According to r2SCAN+rVV10, the band of the bend of OH bonded to Hf and Si (the higher in wavenumber of 2 such; one mode per cell) at the reacting site after the step Hf-O-H* + InMe3 → Hf-O-InMe2* + CH4 (earlier: HfCl4 binds at O-H and loses Cl as HCl, then H2O replaces the grafted group's Cl with OH, releasing HCl (three times)) on α-cristobalite SiO2(101) with 4.9 single silanols per nm² (1.6 nm² cell) (remark: not checked against measurements; the product may have lower forms) has a surface-normal component of the infrared intensity per cell of 40 km/mol. According to BEEF-vdW on rescaled rev-vdW-DF2 geometries, subsurface interstitial N under the Si-terminated MnP-type RhSi(011) surface (axes b < a < c, the most weakly bound atom of an adsorbed layer of 10.1 N atoms/nm² (8 per cell), with the others left on the surface, most stable site up to 2.15 Å deep) (remark: the same calculation in rev-vdW-DF2 missed its lab check on pure metals; a whole plane shifted sideways, so it may depend on the slab's size; in this small cell a structure with slid planes lies lower; reference state: metastable, as a structure with a displaced host atom lies over 1 eV lower) has an energy referenced to nitrogen adsorbed on the surface of 0.15 eV. At the HSE06 on r2SCAN+rVV10 geometries level, antipolar orthorhombic (Pbca) ZrO2 with Pr on 12.5% of the cation sites and compensating vacancies on 3.12% of the O sites (stress-free, one quasi-random Zr28Pr4O62 cell) (remark: not checked against measurements; the polar phase is strongly distorted) shows an energy relative to the polar orthorhombic Pca2_1 phase of 8.4 meV per formula unit. At the LAK ΔSCF on r2SCAN geometries level, an In atom (with a share of the trapped electrons; neighbours O at 2.12, 2.19, 2.25 and 2.57 Å; nearest metal In at 2.81 Å; 5.16 Å from the defect) at interstitial H (charge -1; as a hydroxyl; nearest metals Ga at 2.4 Å, In at 2.6 Å, Ga at 2.8 Å, In at 3.0 Å and In at 3.1 Å) in amorphous In-Ga-O with In:Ga = 2:1 (remark: not checked against measurements; a learned potential made the glass; metals trap two of the electrons, and in HSE06 such forms are almost never as stable as charge +1; without the cell's charged background, about 0.2 eV higher per unit of positive charge) shows an In 3d core-level binding energy shift relative to the In average in the defect-free film of -0.50 eV.